DFT results

When CsHg2S2Br (space group Pmmn, No. 59) is calculated with r2SCAN+rVV10, the mercury electric field gradient (Vzz) is -71.7 ×10²¹ V/m² and the EFG asymmetry parameter η at the Hg site is 0.25. When V_O in Y3ScO6 (space group Cmc2_1, No. 36) (site 8b at 0.16 0.01 0.27) is calculated with DD-RSH-CAM, the trap depth Ec − Et (2−/−) is 0.28 eV. We ran r2SCAN with HSE06 band edges on W on Ta's site in monoclinic LaTaO4 (space group P21/c) (in the growth that favours it most) and found that its E_form at the VBM (q = +1) is -3.35 eV, its E_form at the VBM (q = 0) is 0.62 eV, its E_form at the VBM (q = -1) is 4.76 eV and its E_form at the VBM (q = -2) is 9.52 eV. When KAu(IO3)4 (space group P1, No. 1) is calculated with r2SCAN, the root mean square displacement (RMSD) of K along the crystallographic a axis at 298 K is 0.137 Å, the root mean square displacement (RMSD) of K along the crystallographic b axis at 298 K is 0.125 Å, the rms displacement of K along c at 298 K is 0.178 Å, the root mean square displacement (RMSD) of Au along the crystallographic a axis at 298 K is 0.113 Å, the root mean square displacement (RMSD) of Au along the crystallographic b axis at 298 K is 0.099 Å and the rms displacement of Au along c at 298 K is 0.094 Å. We ran r2SCAN on Ca3Au2Pb3 (space group P-62m) and found that its gold electric field gradient (Vzz) is 32.4 ×10²¹ V/m² and its EFG asymmetry parameter η at the Au site is 0.00. We ran r2SCAN on Ti8Bi (space group I4/mmm) and found that its interstitial electron count per f.u. is 0.24. When Cl_O in Ba5Bi2O10 (space group Cc, No. 9) (site 4a at 0.45 0.42 0.37, in equilibrium with the phases into which the crystal would decompose) is calculated with r2SCAN with HSE06 band edges (remark: further charges may be stable), the E_form at the VBM (q = +1) is -1.63 eV. When AgCSO3F3 (space group R-3) is calculated with r2SCAN+rVV10 and r2SCAN, the electron–LO-phonon coupling constant αe is 5.05 and the binding energy of the electron polaron is 175 meV. We ran r2SCAN on Y2Ir5AlB2 (space group P4/mbm) and found that its modulus of the boron nuclear quadrupole coupling e²Qq/h is 0.173 MHz and its maximum boron nuclear quadrupole resonance (NQR) frequency is 0.097 MHz. When LiFeAs (lithium iron arsenide) (space group P4/nmm, No. 129) is calculated with r2SCAN+SOC, the Fe orbital moment for magnetization along [1 −1 0] is 0.065 μ_B and the Fe orbital moment for magnetization along [110] is 0.067 μ_B. When Fe on Mg's site in wolframite-type MgWO4 (space group P2/c) is calculated with r2SCAN with HSE06 band edges (remark: further charges may be stable), the trap level Et − Ev (2+/3+) is 0.84 eV and the trap level Et − Ev (+/2+) is 0.85 eV. We ran HSE06+SOC on holes in Ge4Se3S (space group P-1) and found that its maximum S²σ/τ at 900 K is 54 ×10¹⁰ W/(m K² s).